theta-Al$_{2}$O$_{3}$, V$_{Al}$, on Al bonded to 4 O at 1.77 Å on average, magnetization 2 μB per cell at charge -1 and 1 μB per cell at charge -2, not the lowest-energy form at charge -1 by r2SCAN (remark: such values missed their lab check) → effective phonon energy (charge -1, along the -1/-2 configuration coordinate) 47 meV, relaxation energy (charge -2, from the geometry of charge -1) 0.90 eV, Huang Rhys factor (charge -2, from the geometry of charge -1) 11, effective phonon energy (charge -2, along the -1/-2 configuration coordinate) 67 meV, emission width at 0 K (electron capture at charge -1) 0.61 eV
wurtzite GaN [#186], Ca$_{Ga}$–Be$_{Ga}$ complex, total magnetic moment 0 μB for q = 0 and 1 μB for q = -1 by r2SCAN (remark: one vibration describes it poorly; such values missed their lab check) → effective phonon energy (charge 0, along the 0/-1 configuration coordinate) 49 meV, effective phonon energy (charge -1, along the 0/-1 configuration coordinate) 55 meV
polar orthorhombic HfO$_{2}$ [#29], N$_{O}$, oxygen site having 3 hafnium neighbours, mean distance 2.10 Å, excess of spin-up over spin-down worth 0 μB at charge +3 and 1 μB at charge +2 by r2SCAN (remark: it has rearranged away from the named sites; one vibration describes it poorly; such values missed their lab check) → effective phonon energy (charge +3, along the +3/+2 configuration coordinate) 64 meV, Huang Rhys factor (charge +2, from the geometry of charge +3) 110, effective phonon energy (charge +2, along the +3/+2 configuration coordinate) 33 meV
alpha-quartz O$_{2}$Si, Ge$_{Si}$–B$_{Si}$ complex, net magnetization 2 μB (q = +1), 1 μB (q = 0), metastable geometry for q = 0 by r2SCAN (remark: one charge would lose its carrier to a band; such values missed their lab check) → effective phonon energy (charge +1, along the +1/0 configuration coordinate) 17 meV, relaxation energy (charge 0, from the geometry of charge +1) 0.64 eV, Huang Rhys factor (charge 0, from the geometry of charge +1) 15, effective phonon energy (charge 0, along the +1/0 configuration coordinate) 26 meV, emission width at 0 K (electron capture at charge +1) 0.53 eV
bixbyite In$_{2}$O$_{3}$ [#206], Ca$_{In}$, indium site having 6 oxygen neighbours, mean distance 2.18 Å, excess of spin-up over spin-down worth 2 μB at charge +1 and 1 μB at charge 0 by HSE06 (remark: the same atoms are lower as another defect; such values missed their lab check) → effective phonon energy (charge +1, along the +1/0 configuration coordinate) 23 meV, relaxation energy (charge 0, from the geometry of charge +1) 1.22 eV, Huang Rhys factor (charge 0, from the geometry of charge +1) 34, effective phonon energy (charge 0, along the +1/0 configuration coordinate) 32 meV, emission width at 0 K (electron capture at charge +1) 0.51 eV
ZB AsGa, V$_{Ga}$–Be$_{Ga}$ complex, net magnetization 0 μB (q = 0), 1 μB (q = -1), metastable geometry for q = -1 by r2SCAN (remark: the same atoms are lower as another defect; the spin is unsure; may be a broken-symmetry spin state; such values missed their lab check) → effective phonon energy (charge 0, along the 0/-1 configuration coordinate) 9 meV, relaxation energy (charge -1, from the geometry of charge 0) 0.15 eV, Huang Rhys factor (charge -1, from the geometry of charge 0) 12, effective phonon energy (charge -1, along the 0/-1 configuration coordinate) 11 meV, emission width at 0 K (electron capture at charge 0) 0.07 eV
3C-CSi, Be$_{Si}$, total magnetic moment 2 μB for q = 0 and 1 μB for q = -1 by HSE06 (remark: the spin is unsure; such values missed their lab check) → effective phonon energy (charge 0, along the 0/-1 configuration coordinate) 48 meV, relaxation energy (charge -1, from the geometry of charge 0) 0.48 eV, Huang Rhys factor (charge -1, from the geometry of charge 0) 6.1, effective phonon energy (charge -1, along the 0/-1 configuration coordinate) 75 meV
tetragonal SrTiO3 [I4/mcm], Co on Ti's site, net spin 3 μB at charge 0 and 4 μB at charge -1, in a metastable form at charge 0 by HISS (remark: depends on the cell's size; may include a distortion of the host itself; such values missed their lab check) → effective phonon energy (charge 0, along the 0/-1 configuration coordinate) 34 meV, relaxation energy (charge -1, from the geometry of charge 0) 1.46 eV, Huang Rhys factor (charge -1, from the geometry of charge 0) 38, effective phonon energy (charge -1, along the 0/-1 configuration coordinate) 33 meV, emission width at 0 K (electron capture at charge 0) 0.59 eV